Simulation summary

Formula, Symmetry, Functional, Result
MnP-type ZrTe, -, r2SCAN meta-GGA, ρ_calc 7.33 g/cm³; ΔE vs. competing phases 25 meV atom⁻¹; energy of cohesion 4.99 eV/atom; Fermi-level density of states 0.37 per eV per atom
Ta3Al2C, P4_132, GGA-PBEsol, ρ_calc 11.64 g/cm³; ΔE vs. competing phases 0 meV atom⁻¹; Fermi-level density of states 0.30 per eV per atom